crystal & symmetry & case & theory & remark & result \\
\hline
intermetallic PtCu$_6$Pb & P$\bar{6}$m2, no. 187 & - & HSE & - & calculated energy gap 0.0 eV \\
zirconium nickel germanide (Zr$_3$Ni$_4$Ge$_4$) & Immm, no. 71 & - & GGA-PBEsol & - & enthalpy of formation -0.8 eV per atom \\
barium aluminum bromide (BaAlBr$_6$) & Fm$\bar{3}$m, no. 225 & - & MACE-MPA-0 (machine-learned potential) & - & bulk modulus B$_0$ 17 GPa \\
HfZrS$_2$Te$_2$ & - & sheet & r²SCAN & doubtful & work function φ 5.1 eV \\
intermetallic Ti$_2$Ni$_4$SnGa & P4/mmm, no. 123 & - & AM05 & - & enthalpy of formation -0.4 eV per atom \\
VSi$_7$C$_8$ & P3m1, no. 156 & - & r²SCAN & - & net spin moment 0.1 μB/atom \\
tin cadmium sulfide (Sn$_3$CdS$_4$) & P$\bar{4}$3m, no. 215 & - & PET-OMat-S (machine-learned potential) & - & enthalpy of formation -0.3 eV per atom \\
neodymium manganese iridium arsenide (Nd$_2$MnIr$_4$As$_3$) & P$\bar{4}$m2, no. 115 & - & r²SCAN & - & net spin moment 1.0 μB/atom \\